Formula, Space group, Method, Result
Ti5B2P, I4/mcm, r2SCAN meta-GGA, partial DOS of Ti 3d states at E_F per eV and Ti atom 0.94; partial DOS of B 2p states at E_F per eV and B atom 0.11; partial DOS of P 3p states at E_F per eV and P atom 0.050
SrAu₂Ge₂ (strontium gold germanide), P4/nmm, r2SCAN meta-GGA, partial DOS of Sr 4d states at E_F per eV and Sr atom 0.31; partial DOS of Au 5d states at E_F per eV and Au atom 0.12; partial DOS of Ge 4s states at E_F per eV and Ge atom 0.061; partial DOS of Ge 4p states at E_F per eV and Ge atom 0.46